Computed values

r²SCAN gives O at the Σ3 (111)[1-10] symmetric tilt grain boundary in bcc Ta (most stable site, one solute atom per 0.76 nm²) a distance from the O solute to the nearest Ta atom of 2.12 Å and a site volume of the O solute from Voronoi tessellation of 10.9 Å3.